Simulation summary

We ran PBE0-D3(BJ)//ωB97X-D3(BJ) on the gas-phase dissociation n-C3F7I → CF2ICF2 + CF3 (parent molecule: heptafluoro-1-iodopropane) (remark: not checked against measurements) and found that its bond dissociation energy at 0 K is 3.56 eV.

We ran r2SCAN-D4//ωB97X-D3(BJ) on F atom loss from gaseous TaF₅(OH₂) to form TaF₄(OH₂) (remark: not checked against measurements) and found that its bond dissociation energy at 0 K is 6.35 eV.

When the gas-phase dissociation Rh(allyl)3 → Rh(allyl)2 + allyl is calculated with ωB97M-V//ωB97X-D3(BJ) (remark: not checked against measurements), the bond dissociation energy at 0 K is 2.03 eV.

When the gas-phase dissociation HfBr(NMe2)2 → HfBr(NMe2) + NMe2 is calculated with r2SCAN-D4//ωB97X-D3(BJ) (remark: not checked against measurements; the spin-orbit correction may lower a closed shell slightly too much), the bond dissociation energy at 0 K is 3.97 eV.

When Mg(SH)₂(g) dissociating to Mg(SH)(g) and SH(g) is calculated with r2SCAN-D4//ωB97X-D3(BJ) (remark: not checked against measurements), the bond dissociation energy at 0 K is 3.45 eV.

We ran PBE0-D3(BJ)//ωB97X-D3(BJ) on InF₂(OH)(g) dissociating to InF₂(g) and OH(g) (remark: not checked against measurements) and found that its bond dissociation energy at 0 K is 3.24 eV.

When GeF(OH)(g) dissociating to GeF(g) and OH(g) is calculated with PBE0-D3(BJ)//ωB97X-D3(BJ) (remark: not checked against measurements), the bond dissociation energy at 0 K is 4.49 eV.

We ran r2SCAN-D4//ωB97X-D3(BJ) on the gas-phase dissociation SiF3(OMe) → SiF2(OMe) + F (remark: not checked against measurements) and found that its bond dissociation energy at 0 K is 6.86 eV.

We ran r2SCAN-D4//ωB97X-D3(BJ) on the gas-phase dissociation BMe → B + CH3 (remark: not checked against measurements) and found that its bond dissociation energy at 0 K is 3.73 eV.

When the gas-phase dissociation EtC≡CEt → CH3CH2CCCH2 + CH3 (parent molecule: 3-hexyne) is calculated with r2SCAN-D4//ωB97X-D3(BJ) (remark: not checked against measurements), the bond dissociation energy at 0 K is 2.80 eV.

We ran B2GP-PLYP-D3(BJ)//ωB97X-D3(BJ) on homolytic cleavage of the Zr–O bond in gaseous ZrO (remark: not checked against measurements; a ground state's spin is unsure; an atom's spin-orbit lowering may be too small) and found that its bond dissociation energy at 0 K is 7.84 eV.

When Ta(OH)₃(g) dissociating to Ta(OH)₂(g) and OH(g) is calculated with CCSD(T)//ωB97X-D3(BJ) (remark: not checked against measurements; a ground state's spin is unsure), the bond dissociation energy at 0 K is 5.27 eV.

When the gas-phase dissociation (CF3)2CHOH → CF3CHCF3 + OH (parent molecule: hexafluoroisopropanol) is calculated with ωB97M-V//ωB97X-D3(BJ) (remark: not checked against measurements), the bond dissociation energy at 0 K is 4.07 eV.

We ran ωB97M-V//ωB97X-D3(BJ) on the gas-phase dissociation TeMeBr → TeMe + Br (remark: not checked against measurements) and found that its bond dissociation energy at 0 K is 2.05 eV.

We ran r2SCAN-D4//ωB97X-D3(BJ) on the gas-phase dissociation HfCl3(NMe2) → HfCl3 + NMe2 (remark: not checked against measurements) and found that its bond dissociation energy at 0 K is 4.02 eV.

When the gas-phase dissociation InMe2(CF3) → InMe2 + CF3 is calculated with r2SCAN-D4//ωB97X-D3(BJ) (remark: not checked against measurements), the bond dissociation energy at 0 K is 2.54 eV.

When the gas-phase dissociation V(NH2)3 → V(NH2)2 + NH2 is calculated with r2SCAN-D4//ωB97X-D3(BJ) (remark: not checked against measurements), the bond dissociation energy at 0 K is 3.42 eV.

We ran B2GP-PLYP-D3(BJ)//ωB97X-D3(BJ) on the gas-phase dissociation MoCl4(PMe3)2 → MoCl4(PMe3) + PMe3 (remark: not checked against measurements) and found that its bond dissociation energy at 0 K is 1.50 eV.

We ran r2SCAN-D4//ωB97X-D3(BJ) on the gas-phase dissociation BMe2(OEt) → BMe2 + OEt (remark: not checked against measurements; a structure keeps a stray imaginary mode) and found that its bond dissociation energy at 0 K is 5.45 eV.

When the gas-phase dissociation Zr(MeCp)Me(OMe) → Zr(MeCp)Me + OCH3 is calculated with PBE0-D3(BJ)//ωB97X-D3(BJ) (remark: not checked against measurements), the bond dissociation energy at 0 K is 4.90 eV.

When the gas-phase dissociation SiMe3(Me-amd) → SiMe2(Me-amd) + CH3 (Me-amd: N,N'-dimethylacetamidinato) is calculated with B2GP-PLYP-D3(BJ)//ωB97X-D3(BJ) (remark: not checked against measurements), the bond dissociation energy at 0 K is 3.51 eV.

When F atom loss from gaseous GeHF to form GeH is calculated with CCSD(T)//ωB97X-D3(BJ) (remark: not checked against measurements), the bond dissociation energy at 0 K is 5.28 eV.

We ran B2GP-PLYP-D3(BJ)//ωB97X-D3(BJ) on I atom loss from gaseous CuI₂ to form CuI (remark: not checked against measurements; the double hybrid and the other functionals disagree) and found that its bond dissociation energy at 0 K is 0.70 eV.

We ran r2SCAN-D4//ωB97X-D3(BJ) on B(SiH₃)Cl₂(g) dissociating to BCl₂(g) and SiH₃(g) (remark: not checked against measurements) and found that its bond dissociation energy at 0 K is 3.35 eV.

When F atom loss from gaseous C₂F₃I to form CFICF (parent molecule: trifluoroiodoethylene) is calculated with ωB97M-V//ωB97X-D3(BJ) (remark: not checked against measurements), the bond dissociation energy at 0 K is 5.45 eV.

When the gas-phase dissociation IrMe(CO) → IrMe + CO is calculated with r2SCAN-D4//ωB97X-D3(BJ) (remark: not checked against measurements; includes a large, rough spin-orbit shift), the bond dissociation energy at 0 K is 2.61 eV.

We ran r2SCAN-D4//ωB97X-D3(BJ) on the gas-phase dissociation ZnEt2(NHMe2) → ZnEt(NHMe2) + C2H5 (remark: not checked against measurements) and found that its bond dissociation energy at 0 K is 2.64 eV.

We ran ωB97M-V//ωB97X-D3(BJ) on F atom loss from gaseous NbF₄(NCO) to form NbF₃(NCO) (remark: not checked against measurements) and found that its bond dissociation energy at 0 K is 5.12 eV.

When Cl atom loss from gaseous WClBr to form WBr is calculated with ωB97M-V//ωB97X-D3(BJ) (remark: not checked against measurements; a ground state's spin is unsure), the bond dissociation energy at 0 K is 4.55 eV.

When F atom loss from gaseous SeF₃ to form SeF₂ is calculated with PBE0-D3(BJ)//ωB97X-D3(BJ) (remark: not checked against measurements), the bond dissociation energy at 0 K is 2.75 eV.

We ran ωB97M-V//ωB97X-D3(BJ) on the gas-phase dissociation HfCl3(acac) → HfCl2(acac) + Cl (acac: acetylacetonato) (remark: not checked against measurements) and found that its bond dissociation energy at 0 K is 4.41 eV.

When the gas-phase dissociation BClBr2 → BBr2 + Cl is calculated with ωB97M-V//ωB97X-D3(BJ) (remark: not checked against measurements), the bond dissociation energy at 0 K is 5.13 eV.